DFT results

CoPd$_{2}$ [I4/mmm]; DFT-r2SCAN; partial DOS of Co 3d states at E$_{F}$ per eV and Co atom: 0.99; partial DOS of Pd 4d states at E$_{F}$ per eV and Pd atom: 0.36
Rh$_{5}$IrZn$_{6}$ [Cmmm]; DFT-r2SCAN; partial DOS of Rh 4d states at E$_{F}$ per eV and Rh atom: 0.78; partial DOS of Ir 5d states at E$_{F}$ per eV and Ir atom: 0.95; partial DOS of Zn 3d states at E$_{F}$ per eV and Zn atom: 0.027